First-principles data

At the DFT-r2SCAN level, Cl₁₂NSc₇ (space group #148) shows a volume of 21.3 Å³ per atom.